Simulation summary

BiCuS3Sr (space group Cmcm) by r²SCAN+rVV10 -> calculated direct band gap 1.88 eV
AlF5Tl2 (space group P4/mmm) by r2SCAN -> theoretical density 6.06 g cm⁻³, signed distance to the hull of all other phases (positive above) 12 meV per atom, cohesion energy 4.44 eV atom⁻¹
Br2Pt2Se (space group C2/c) by r2SCAN -> optical dielectric constant calculated with r2SCAN 8.72
Cl8Mn2Na3 (space group C2/c) by r²SCAN+U -> theoretical density 2.51 g cm⁻³, signed distance to the hull of all other phases (positive above) 38 meV per atom, Fermi-level density of states 0.13 per eV per atom
As3Rh4Sn (space group Imm2) by r2SCAN -> enthalpy of formation -0.5 eV atom⁻¹
AuI (space group P42/ncm) by r²SCAN+rVV10 -> theoretical density 8.43 g cm⁻³, signed distance to the hull of all other phases (positive above) 4 meV per atom, cohesion energy 2.66 eV atom⁻¹ [experiment: density = 8.25 g/cm³ (tetragonal), cohesive energy = 117.4 kcal/mol (298 K)]
Rb4SnSbI3 (space group P3m1) by r²SCAN+rVV10 -> net spin moment 0.0 Bohr magnetons per atom
Au2MoO4 (space group I41/amd) by PBE -> theoretical density 1.43 g cm⁻³, signed distance to the hull of all other phases (positive above) 108 meV per atom, cohesion energy 4.58 eV atom⁻¹
Ca2Na (space group R-3m) by PBE+D3 -> calculated band gap 0.0 eV
Cl6Rb2Re (space group Fm-3m) by r²SCAN+rVV10 -> bulk elastic modulus 19 GPa
BiBrCdO2 (space group I4mm) by r²SCAN+rVV10 -> theoretical density 7.66 g cm⁻³, signed distance to the hull of all other phases (positive above) 46 meV per atom
BaCaTc2O6 (space group Pmn21) by r2SCAN -> theoretical density 6.24 g cm⁻³, signed distance to the hull of all other phases (positive above) 55 meV per atom, cohesion energy 5.74 eV atom⁻¹
F6SiSr (space group P42/mcm) by r2SCAN -> theoretical density 3.80 g cm⁻³, signed distance to the hull of all other phases (positive above) 31 meV per atom, cohesion energy 5.25 eV atom⁻¹
Br2ClCsGe (space group Cm), gap: HSE06, wavelength: 589, thickness: 500 by r²SCAN with independent particles and HSE06's gap, at long wavelengths -> zero-frequency IPA refractive index n(0) 2.18, independent-particle birefringence Δn in the long-wavelength limit 0.292
AsBa2I (space group R-3m) by r2SCAN -> optical dielectric constant calculated with r2SCAN 5.51
CaFe3O6 (space group R3) by r²SCAN+U -> maximum local magnetic moment 3.95 μ_B, magnetization 0.44 T, energy by which FM order is favored over the best competing order -131 meV per magnetic atom
CsF3Sn (space group R3m) by HSE06+D3 -> calculated band gap 4.2 eV
CaLiP (space group P63/mmc) by r²SCANh -> enthalpy of formation -1.2 eV atom⁻¹
Rb2P3 (space group Fmmm) by r2SCAN -> optical dielectric constant calculated with r2SCAN 4.35
LaLuSe3 (space group Pnma) by r²SCAN+rVV10 -> volume 26 Å³/atom
BiLiSr (space group P63/mmc) by r²SCAN+rVV10 -> theoretical density 5.76 g cm⁻³, signed distance to the hull of all other phases (positive above) 13 meV per atom, cohesion energy 3.03 eV atom⁻¹
NaLiBe2As2 (space group P4/nmm), gap: HSE06, wavelength: 589, thickness: 500 by r²SCAN+rVV10 -> calculated Kane parameter Ep for the transition across the lowest direct bandgap 0.10 eV
CrH5N2 (space group Cmcm) by r²SCAN+rVV10 -> volume 9 Å³/atom
Ag3ClS (space group R3) by r2SCAN -> enthalpy of formation -0.3 eV atom⁻¹